First-principles data

Within r2SCAN meta-GGA, the yttrium zinc nitride Y3ZnN (No. 62) is found to have a net magnetic moment μ of 0.00 μB/atom.
Within r2SCAN meta-GGA, LiPtZn3 intermetallic (No. 63) is found to have a net magnetic moment μ of 0.00 μB/atom.
the vanadium aluminum carbide V3Al2C (No. 213) was studied in r2SCAN meta-GGA, where its net magnetic moment μ equals 0.00 μB/atom.
Within r2SCAN meta-GGA, ZrTi2C2 (R-3m) is found to have a net magnetic moment μ of 0.00 μB/atom.